Computed values

* CdMnAsCl in P-6m2: rVV10+U net spin moment 1.25 μB/atom
* HgCd3S3Se in P3m1: DFT-r2SCAN computed lowest direct band-gap energy E_dir 0.517 eV